DFT results

Compound & Space group & Case & Functional & D(E) averaged from about 0.2 eV below to about 0.2 eV above E$_{F}$ [states/eV per atom] & Strain energy [meV atom⁻¹] & Average of the two in-plane principal stresses (tension taken as positive) [GPa] \\
\hline
TaRh2 & Cmmm & +1.6% biaxial strain in the (001) plane & optB88-vdW & 0.493 & 7.894 & 5.219 \\